MgCoCr4O8 in I-4m2, #119
functional: r²SCAN+U
1D u_rms(Mg) at 0 K: 0.048 Å
1D u_rms(Co) at 0 K: 0.039 Å
1D u_rms(Cr) at 0 K: 0.035 Å
1D u_rms(O) at 0 K: 0.050 Å

ZrTi3N4 in Cmmm, #65
functional: r2SCAN
minimum Ti–N interatomic distance: 2.11 Å
minimum Zr–N interatomic distance: 2.22 Å

Ba2ZrTiO6 in Fm-3m, #225, XPS Zr 3d5/2 signal
functional: HSE06
BE relative to the VBM: 177.75 eV

La2O2(CN2) (lanthanum dioxymonocyanamide) in P-3m1, #164, holes
functional: HSE06+SOC
peak relaxation-time-normalized power factor at 300 K: 48 ×10¹⁰ W/(m K² s)
peak relaxation-time-normalized power factor at 600 K: 61 ×10¹⁰ W/(m K² s)
peak relaxation-time-normalized power factor at 900 K: 61 ×10¹⁰ W/(m K² s)

BaBiO2Cl in Cmcm, #63
functional: r2SCAN
vibrational Helmholtz free energy at 50 K: 40 meV/atom
vibrational Helmholtz free energy at 100 K: 35 meV/atom
vibrational Helmholtz free energy at 200 K: 16 meV/atom
vibrational Helmholtz free energy at 298 K: -13 meV/atom
vibrational Helmholtz free energy at 600 K: -143 meV/atom
vibrational Helmholtz free energy at 1000 K: -373 meV/atom

NaZn(CO3)(OH) in Pc, #7
functional: r2SCAN
E_above_hull: 0.0 meV/atom
cohesive energy per atom: 4.59 eV per atom
crystal density: 3.28 g/cm^3

Sm2Pd2Pb in P4/mbm, #127
functional: r2SCAN
temperature coefficient of resistance (TCR) at 300 K: 0.34 % per K
77 K resistivity: 7.1 μΩ·cm
ρ_wire (8 nm, 300 K, best of three axes): 30 μΩ·cm
300 K current-weighted mean free path of conduction electrons: 5.6 nm
Drude momentum relaxation time at 300 K: 9.3 fs
electronic heat conductivity λe at 300 K by the Wiedemann–Franz–Lorenz law: 22 W m⁻¹ K⁻¹

NbRhSn in F-43m, #216
functional: r²SCAN+SOC
remark: The undoped crystal's own electrons and holes change the coefficient by 10 μV/K or more up to 10¹⁹ per cm³ at 900 K, and the second set's often at heavier doping and lower temperature too. Those values hang on the gap, and on giving electrons and holes the same relaxation time. HSE06 gives these bands a gap of 1.28 eV
intrinsic carrier concentration ni at T = 600 K: 2.4e+16 per cm³
intrinsic carrier concentration ni at T = 900 K: 9.9e+17 per cm³

wurtz-stannite Ag2CdSnS4, at 300 K
functional: r²SCAN+rVV10
lattice heat conductivity: 0.66 W m⁻¹ K⁻¹
isotope-pure lattice thermal conductivity (LTC): 0.66 W m⁻¹ K⁻¹
lattice thermal conductivity of a polycrystal with 100 nm grains: 0.55 W m⁻¹ K⁻¹
lattice thermal diffusivity (D_lat): 0.41 mm²/s
isochoric volumetric heat capacity: 1.59 MJ/(m³ K)
heat-capacity-weighted anharmonic phonon linewidth as a percentage of frequency: 4.4

Ba2SrB2S6 in C2/m, #12
functional: r²SCAN+rVV10
vibrational Helmholtz free energy at 50 K: 48 meV/atom
vibrational Helmholtz free energy at 100 K: 44 meV/atom
vibrational Helmholtz free energy at 200 K: 25 meV/atom
vibrational Helmholtz free energy at 298 K: -3 meV/atom
vibrational Helmholtz free energy at 600 K: -128 meV/atom
vibrational Helmholtz free energy at 1000 K: -351 meV/atom

YCuSnSeS2 in Cmcm, #63, electron carriers
functional: HSE06+SOC
Seebeck coefficient at 900 K and a carrier concentration of 1e+18 cm⁻³: -677 uV/K
Seebeck coefficient at 900 K and a carrier concentration of 1e+19 cm⁻³: -479 uV/K
Seebeck coefficient at 900 K and a carrier concentration of 1e+20 cm⁻³: -282 uV/K
Seebeck coefficient at 900 K and a carrier concentration of 1e+21 cm⁻³: -107 uV/K

Bi2GeTe4 in R-3m, #166
functional: r²SCAN and r²SCAN+rVV10
static dielectric constant ε0: 421.0